LAK on r2SCAN geometries predicts that an In atom (neighbours O at 2.03, 2.12, 2.13 and 2.29 Å; H at 1.88 Å; nearest metal In at 3.10 Å; 1.88 Å from the defect) at an O vacancy holding one H (charge 0; as H on metal; the missing O was bonded to 3 In; nearest metals In at 2.3 Å, In at 2.3 Å, In at 3.0 Å, Zn at 3.2 Å and Ga at 3.2 Å) in low-density non-crystalline InGaZnO4 (mass density 4.75 g/cm³) (remark: not checked against measurements; a learned potential made the glass; the isotropic part lacks core polarization; this form is never the stable one in HSE06) has an a_iso(¹¹⁵In) of -62.2 MHz, a principal value of A(¹¹⁵In) with the smallest magnitude of -57.0 MHz, a ¹¹⁵In hyperfine coupling tensor principal component (intermediate in magnitude) of -63.9 MHz and a largest-magnitude principal value of the ¹¹⁵In hyperfine tensor of -65.7 MHz.